[HSE] TiMoCN (space group P4mm), cell parameters taken from TiNbCN: D(E) averaged from about 0.2 eV below to about 0.2 eV above EF = 0.448 states/eV per atom
[r²SCAN] WN (tungsten mononitride) (space group P-62m), cell parameters taken from TaN: D(E) averaged from about 0.2 eV below to about 0.2 eV above EF = 0.908 states/eV per atom, Drude plasma energy ħω_p averaged over directions = 4.895 eV, Drude plasma frequency for light polarized in the basal plane = 4.906 eV, intraband plasma frequency ωp (E ∥ c) = 4.874 eV, direction-averaged resistivity scaling figure of merit (ρ0λ) = 8.253 10⁻¹⁶ Ω m², in-plane ρλ product = 9.339 10⁻¹⁶ Ω m²
[TASK] TiPd4 (space group I4/m), cell parameters taken from CrPd4: D(E) averaged from about 0.2 eV below to about 0.2 eV above EF = 0.896 states/eV per atom
[HSE12s] PdGe (space group P213), at 15 GPa: D(E) averaged from about 0.2 eV below to about 0.2 eV above EF = 0.225 states/eV per atom
[HSE] CdZr2Al (space group P4/mmm): D(E) averaged from about 0.2 eV below to about 0.2 eV above EF = 0.462 states/eV per atom, mean Fermi velocity ⟨vF⟩ = 6.118 10⁵ m/s
[rMS-RPBEl] WC-type zirconium monosulfide, +2% equibiaxial strain in (10-10): D(E) averaged from about 0.2 eV below to about 0.2 eV above EF = 0.076 states/eV per atom, strain energy per atom = 11.25 meV/atom, average in-plane stress (σxx + σyy)/2 (tensile > 0) = 5.169 GPa
[r²SCAN] T′-lanthanum cuprate, -1.5% equibiaxial strain in (100): D(E) averaged from about 0.2 eV below to about 0.2 eV above EF = 0.110 states/eV per atom, strain energy per atom = 4.147 meV/atom, average in-plane stress (σxx + σyy)/2 (tensile > 0) = -3.208 GPa
[MS-PBEl] Pd2AgAu (space group P2/m): D(E) averaged from about 0.2 eV below to about 0.2 eV above EF = 0.602 states/eV per atom, mean Fermi velocity ⟨vF⟩ = 4.739 10⁵ m/s